Calculated properties

PET-OMat-S (machine-learned potential) gives tetragonal PdNiSn2 in P4/mmm, No. 123 an elastic stiffness constant C11 of 117.4 GPa, an elastic stiffness constant C12 of 92.86 GPa, an elastic stiffness constant C13 of 96.27 GPa, an elastic stiffness constant C33 of 109.3 GPa and an elastic stiffness constant C44 of -2.02 GPa.
MACE-MPA-0 (machine-learned potential) gives trigonal Zn2CuAl3 in P-3m1, No. 164 (remark: doubtful: the cell is unstable against strain in DFT) an elastic stiffness constant C11 of 75.83 GPa, an elastic stiffness constant C12 of 70.88 GPa, an elastic stiffness constant C13 of 51.69 GPa, an elastic stiffness constant C33 of 70.37 GPa and an elastic stiffness constant C44 of -14.16 GPa.
PBEsol gives rhombohedral Ca2ScNbO6 in R-3, No. 148 (remark: doubtful: the cell is unstable against strain in DFT) an elastic stiffness constant C11 of 305.8 GPa, an elastic stiffness constant C12 of 128.9 GPa, an elastic stiffness constant C13 of 86.57 GPa, an elastic stiffness constant C33 of 230.0 GPa and an elastic stiffness constant C44 of -14.80 GPa.
PBEsol predicts that Ti4MoV3C4 in R3m (remark: doubtful: the cell is unstable against strain in DFT) has an elastic stiffness constant C11 of 249.3 GPa, an elastic stiffness constant C12 of 179.0 GPa, an elastic stiffness constant C13 of 132.8 GPa, an elastic stiffness constant C33 of 307.1 GPa and an elastic stiffness constant C44 of -6.37 GPa.